Simulation summary

r2SCAN shifted to the HSE06 gap gives NaBi2OsO6 [No. 146] a n_∞ of 2.53, a high-frequency dielectric constant ε_∞ of 6.39, a refractive index n (λ = 589 nm) of 2.92, a long-wavelength birefringence of 0.152, a Δn(589 nm) of 0.352 and a direct absorption onset at α = 1 μm⁻¹ of 2.24 eV.